First-principles data

At the r²SCAN with spin–orbit coupling level, B2 CaHg (r²SCAN geometry) shows a ρ₀λ figure of merit in the constant-mean-free-path approximation of 12.2 ×10⁻¹⁶ Ω m².

According to hybrid DFT (HSE06), Ba3Rh4Ge16 (I4/mmm) (r²SCAN geometry) has an a-axis ρ₀λ figure of merit in the constant-mean-free-path approximation of 18.3 ×10⁻¹⁶ Ω m², a ρλ along the c axis at constant λ of 30.3 ×10⁻¹⁶ Ω m² and a resistivity × mean free path (constant MFP, based on direction-averaged conductivity) of 21.1 ×10⁻¹⁶ Ω m².

According to DFT (r2SCAN), SrPd2P2 (I4/mmm) (r²SCAN geometry) has an a-axis ρ₀λ figure of merit in the constant-mean-free-path approximation of 16.7 ×10⁻¹⁶ Ω m², a ρλ along the c axis at constant λ of 10.1 ×10⁻¹⁶ Ω m² and a resistivity × mean free path (constant MFP, based on direction-averaged conductivity) of 13.7 ×10⁻¹⁶ Ω m².

At the DFT (r2SCAN) level, CsCl-type RhGa (r²SCAN geometry) shows a ρ₀λ figure of merit in the constant-mean-free-path approximation of 14.3 ×10⁻¹⁶ Ω m².

According to DFT (PBEsol), YPdSn (Pnma) (crystal structure from r2SCAN, cell edges b, a, c in order of increasing length) has an a-axis ρ₀λ figure of merit in the constant-mean-free-path approximation of 19.0 ×10⁻¹⁶ Ω m², a resistivity–mean free path product for transport along b, constant-λ approximation of 14.4 ×10⁻¹⁶ Ω m², a ρλ along the c axis at constant λ of 25.9 ×10⁻¹⁶ Ω m² and a resistivity × mean free path (constant MFP, based on direction-averaged conductivity) of 18.7 ×10⁻¹⁶ Ω m².

According to DFT (PBEsol), L12 ScGa3 (Pm-3m) (r2SCAN structure) has a ρ₀λ figure of merit in the constant-mean-free-path approximation of 9.05 ×10⁻¹⁶ Ω m².

At the r²SCAN with spin–orbit coupling level, LaNi4B (P6/mmm) (r²SCAN geometry) shows an a-axis ρ₀λ figure of merit in the constant-mean-free-path approximation of 30.7 ×10⁻¹⁶ Ω m², a ρλ along the c axis at constant λ of 8.82 ×10⁻¹⁶ Ω m² and a resistivity × mean free path (constant MFP, based on direction-averaged conductivity) of 16.8 ×10⁻¹⁶ Ω m².

According to DFT (PBEsol), Li2Ta3N5 (C2/m) (crystal structure from r²SCAN, cell edges b, c, a in order of increasing length) has a resistivity × mean free path (constant MFP, based on direction-averaged conductivity) of 21.8 ×10⁻¹⁶ Ω m².

At the hybrid DFT (HSE06) level, Hf4CuP (P4/mcc) (r²SCAN geometry) shows an a-axis ρ₀λ figure of merit in the constant-mean-free-path approximation of 20.4 ×10⁻¹⁶ Ω m², a ρλ along the c axis at constant λ of 13.8 ×10⁻¹⁶ Ω m² and a resistivity × mean free path (constant MFP, based on direction-averaged conductivity) of 17.6 ×10⁻¹⁶ Ω m².

At the DFT (r2SCAN) level, YRh2B2C (I4/mmm) (r²SCAN geometry) shows an a-axis ρ₀λ figure of merit in the constant-mean-free-path approximation of 12.6 ×10⁻¹⁶ Ω m², a ρλ along the c axis at constant λ of 15.4 ×10⁻¹⁶ Ω m² and a resistivity × mean free path (constant MFP, based on direction-averaged conductivity) of 13.4 ×10⁻¹⁶ Ω m².

According to DFT (r2SCAN), W3Ni2N (P4_132) (r²SCAN geometry) has a ρ₀λ figure of merit in the constant-mean-free-path approximation of 37.9 ×10⁻¹⁶ Ω m².

According to LAK, HfAg (P4/nmm) (r2SCAN structure) has an a-axis ρ₀λ figure of merit in the constant-mean-free-path approximation of 12.5 ×10⁻¹⁶ Ω m², a ρλ along the c axis at constant λ of 22.0 ×10⁻¹⁶ Ω m² and a resistivity × mean free path (constant MFP, based on direction-averaged conductivity) of 14.6 ×10⁻¹⁶ Ω m².